DFT results

interstitial C near the interface of nitrided SiO2 on the polar faces of 4H-SiC (1.8 Å into the amorphous SiO2 from interface 1, the Si face, (0001), of 4H-SiC against nitrided SiO2, bonded to 1 C + 1 H at charge +2, bonded to 1 C + 2 Si at charge -2) was studied in TASK (remark: one site in one model; a metastable level in HSE06; its rebonding leaves an atom further out short of a bond; the defect moves or rebonds away from this site; not converged with the cell's size; the same calculation in HSE06 missed its lab check), where its (+2/+1) charge transition level above the VBM of 4H-SiC equals 0.48 eV.